Simulation summary

## 1,3-cyclohexadiene adsorbed on Ru(10-15), chd: 1,3-cyclohexadiene
detailed balance with unit sticking on rev-vdW-DF2 results
remark: this method missed its lab check on binding energies
log10 of the desorption rate constant in s⁻¹ (200 °C): -14.5
log10 of the desorption rate constant in s⁻¹ (300 °C): -8.9
log10 of the desorption rate constant in s⁻¹ (400 °C): -5.0

## Si3H8/MoSi2(110) (tetragonal phase, Mo/Si-terminated)
detailed balance with unit sticking on r2SCAN+rVV10//rev-vdW-DF2 results
remark: the same calculation in rev-vdW-DF2 missed its lab check on binding energies; an adsorbate has partly split
log10 of the desorption rate constant in s⁻¹ (200 °C): -17.3
log10 of the desorption rate constant in s⁻¹ (300 °C): -11.0
log10 of the desorption rate constant in s⁻¹ (400 °C): -6.5